GGA-PBE run on RuAl2 [I4/mmm], +1% uniaxial strain along [100] (remark: without LO-TO splitting) finished: highest zone-center phonon frequency = 439 cm-1